Computed values

HLE16 run on C1 Na1 Np1 O5 (Pmn2_1) finished: largest local spin magnetic moment μ_spin = 2.542 Bohr magnetons